Simulation summary

amorphous InGaZnO4 with 6.9 OH per nm², Cl atom (in ClHInO; bonded to In; accepting an H bond from O) of the adsorbed product of the step O-InCl2* + H2O → O-InCl(OH)* + HCl (earlier: InCl3 monomer binds at O-H and loses Cl as HCl), coverage 0.86 per nm² by r2SCAN on r2SCAN+rVV10 geometries (remark: one small patch, and a learned potential made the glass; the surface is metastable, as it has a lower form; the product may have lower forms) -> Bader charge of Cl (ground state) -0.62 e, Bader charge of Cl (with the core hole, counting its charge) 0.09 e, adsorbate's gain of Bader electrons with the core hole (which overstates the charge transfer) 0.26
bare Nb(110) surface, ordered monolayer of the carboxylic acid C5H10O2 (R-COOH → RCOO* + ½ H2, R = butyl), surface density 4.34 molecules per nm², 1 in each cell by rev-vdW-DF2 (remark: not checked against measurements; a carboxylate has bent over, and binds through its carbon too) -> reaction energy per molecule (from the uncoated surface and the gas, negative if favourable) -3.41 eV, reaction energy per area (from the uncoated surface and the gas, negative if favourable) -14.8 eV/nm²